We ran PET-OMat-S (machine-learned potential) on HfZrPt2Ge2 in P-4m2 and found that its energy of mixing from ZrPtGe and HfPtGe in the F-43m structure is -0.738 meV/atom.